Calculated properties

| formula | space group | case | functional | remark | result |
|---|---|---|---|---|---|
| alpha-aluminum(III) oxide | - | Hg-on-Al substitution (HgAl), charge +2, spin 1/2, about C1 symmetry, nucleus: Al with 6 O at 1.84 to 1.99 Å, 1.87 Å from the atom with the most spin | PBEsol on HSE06 geometries | - | ²⁷Al quadrupolar coupling constant -1.74 MHz; atomic spin population (Voronoi partitioning) 0.000 electrons |
| AlN (aluminium nitride) | - | Mn-on-Al substitution (MnAl), charge 0, spin 2, about C3v symmetry, nucleus: Al with 4 N at 1.88 to 1.91 Å, 3.09 Å from the atom with the most spin, mean of 3 alike | PBEsol on HSE06 geometries | - | ²⁷Al quadrupolar coupling constant -2.53 MHz; atomic spin population (Voronoi partitioning) 0.011 electrons |
| baddeleyite-type hafnium(IV) oxide | - | Al-S pair (AlHf–SO), charge 0, spin 1/2, on the O site with 3 Hf at a mean 2.08 Å, about C1 symmetry, nucleus: Al with 4 O at 1.76 to 2.09 Å and 1 S at 2.25 Å, part of the defect, 2.25 Å from the atom with the most spin | DFT-HSE06 | this charge is never the stable one | ²⁷Al quadrupolar coupling constant -7.47 MHz; EFG asymmetry (V_xx − V_yy)/V_zz 0.61; atomic spin population (Voronoi partitioning) -0.003 electrons; N_s↑ − N_s↓ in the atom's PAW sphere -0.001 electrons; PAW-sphere p spin population of the atom -0.001 electrons |
| 4H-carborundum | - | Al-B pair (AlSi–BSi), 4H polytype, charge -1, spin 1/2, on the hexagonal site of Si and the quasi-cubic site of Si, about Cs symmetry, nucleus: Al with 4 C at 1.97 to 2.02 Å, part of the defect, 3.13 Å from the atom with the most spin | DFT-HSE06 | - | ²⁷Al quadrupolar coupling constant -3.24 MHz; EFG asymmetry (V_xx − V_yy)/V_zz 0.39; atomic spin population (Voronoi partitioning) 0.006 electrons; PAW-sphere p spin population of the atom 0.004 electrons; N_d↑ − N_d↓ in the atom's PAW sphere 0.001 electrons |
| HfZrO4 (hafnium zirconate) | Pc | Al-Ta pair (AlHf–TaHf), polar orthorhombic phase, Hf and Zr in alternate (001) planes, charge +1, spin 1/2, about C1 symmetry, nucleus: Al with 6 O at 1.91 to 1.98 Å, part of the defect, 1.95 Å from the atom with the most spin | r2SCAN on HSE06 geometries | - | ²⁷Al quadrupolar coupling constant 3.10 MHz; atomic spin population (Voronoi partitioning) -0.009 electrons |
| rutile germanium(IV) oxide | - | Al-Al pair (AlGe–AlGe), charge 0, spin 1, about Cs symmetry, nucleus: Al with 6 O at 1.82 to 1.98 Å, part of the defect, 1.98 Å from the atom with the most spin | r2SCAN on HSE06 geometries | - | ²⁷Al quadrupolar coupling constant 3.54 MHz; atomic spin population (Voronoi partitioning) -0.012 electrons |
| Si (elemental silicon) | - | Al-Au pair (AlSi–AuSi), charge 0, spin 1, about C3v symmetry, nucleus: Al with 3 Si at 2.43 Å and 1 Au at 2.56 Å, part of the defect, 2.56 Å from the atom with the most spin | DFT-HSE06 | the ground state is unsure | ²⁷Al quadrupolar coupling constant 18.2 MHz; EFG asymmetry (V_xx − V_yy)/V_zz 0.00; atomic spin population (Voronoi partitioning) 0.024 electrons; N_s↑ − N_s↓ in the atom's PAW sphere -0.002 electrons; PAW-sphere p spin population of the atom 0.002 electrons; N_d↑ − N_d↓ in the atom's PAW sphere 0.006 electrons |
| MgO (magnesium monoxide) | - | Al-vacancy pair (AlMg–VMg), charge +1, spin 1, about C2v symmetry, nucleus: Al with 6 O at 1.91 to 2.05 Å, part of the defect, 3.58 Å from the atom with the most spin | DFT-HSE06 | - | ²⁷Al quadrupolar coupling constant -1.77 MHz; EFG asymmetry (V_xx − V_yy)/V_zz 0.42; atomic spin population (Voronoi partitioning) -0.001 electrons |